Simulation summary

Q: What does r2SCAN give for La7Te8 (Fm-3m)?
A: The ω_log (r2SCAN) is 9.6 meV and the λ⟨ω²⟩ is 34 meV².

Task: estimate the r2SCAN result for Pb3Sn (No. 176).
Answer: ω_log (r2SCAN) 3.6 meV, London magnetic penetration depth of the defect-free crystal from r2SCAN 55 nm, ξ_clean (r²SCAN) 39 nm, Fermi-surface variation of the superconducting energy gap Δ calculated with r2SCAN 25 % and electron–phonon coupling constant times mean square phonon energy in r2SCAN 54 meV²

Q: What does r2SCAN give for YZr6NbN8 (No. 225)?
A: The ω_log (r2SCAN) is 24.6 meV, the London magnetic penetration depth of the defect-free crystal from r2SCAN is 45 nm, the ξ_clean (r²SCAN) is 28 nm, the Fermi-surface variation of the superconducting energy gap Δ calculated with r2SCAN is 38 % and the electron–phonon coupling constant times mean square phonon energy in r2SCAN is 1221 meV².

Task: estimate the r2SCAN result for Li2MgMo6CN8 (No. 160).
Answer: ω_log (r2SCAN) 36.6 meV and electron–phonon coupling constant times mean square phonon energy in r2SCAN 683 meV²

Task: estimate the r2SCAN result for Zr8ON7 (Fm-3m).
Answer: ω_log (r2SCAN) 28.6 meV, London magnetic penetration depth of the defect-free crystal from r2SCAN 48 nm, ξ_clean (r²SCAN) 40 nm, Fermi-surface variation of the superconducting energy gap Δ calculated with r2SCAN 43 % and electron–phonon coupling constant times mean square phonon energy in r2SCAN 1084 meV²

Task: estimate the r2SCAN result for Sc4O3N (Pm-3m).
Answer: ω_log (r2SCAN) 35.4 meV, intrinsic London penetration depth 38 nm, ξ_clean (r²SCAN) 139 nm, Fermi-surface variation of the superconducting energy gap Δ calculated with r2SCAN 50 % and electron–phonon coupling constant times mean square phonon energy in r2SCAN 861 meV²

Task: estimate the r2SCAN result for Mg3B4O (No. 166).
Answer: ω_log (r2SCAN) 59.1 meV, London magnetic penetration depth of the defect-free crystal from r2SCAN 54 nm, ξ_clean (r²SCAN) 38 nm, Fermi-surface variation of the superconducting energy gap Δ calculated with r2SCAN 162 % and electron–phonon coupling constant times mean square phonon energy in r2SCAN 2835 meV²

Q: What does r2SCAN give for Ti8CN7 (No. 225)?
A: The ω_log (r2SCAN) is 35.7 meV, the London magnetic penetration depth of the defect-free crystal from r2SCAN is 42 nm, the ξ_clean (r²SCAN) is 72 nm, the Fermi-surface variation of the superconducting energy gap Δ calculated with r2SCAN is 41 % and the electron–phonon coupling constant times mean square phonon energy in r2SCAN is 1201 meV².